Simulation summary

amorphous In-Ga-Zn oxide (In:Ga:Zn = 2:1:3), O atom (of a hydroxyl; neighbours In at 2.16 Å (which has 6 O), In at 2.20 Å (6 O), In at 2.36 Å (6 O); H at 0.975 Å; 0.98 Å from the defect) at interstitial H (charge +1; as a hydroxyl; nearest metals In at 2.5 Å, Zn at 2.6 Å, In at 2.6 Å, Zn at 2.7 Å and Zn at 2.8 Å); r2SCAN with a full core hole (remark: such values missed their lab check; a learned potential made the glass); O K-edge XANES onset shift (same atom, with defect minus without) 2.13 eV; O K-edge absorption centroid shift relative to the same atom without the defect 1.26 eV
a-Ga-Zn-O (cation ratio Ga:Zn = 1:5), O atom (neighbours Ga at 1.79 Å (which has 4 O), Zn at 1.92 Å (3 O), Zn at 1.93 Å (4 O); 2.71 Å from the defect) at an O vacancy (charge 0; the missing O was bonded to 1 Ga and 2 Zn; nearest metals Ga at 1.6 Å, Zn at 1.6 Å, Zn at 1.7 Å, Zn at 3.2 Å and Ga at 3.3 Å); LAK with a full core hole on r2SCAN geometries (remark: such values missed their lab check; a learned potential made the glass); O K-edge XANES onset shift (same atom, with defect minus without) -0.07 eV; O K-edge absorption centroid shift relative to the same atom without the defect -0.07 eV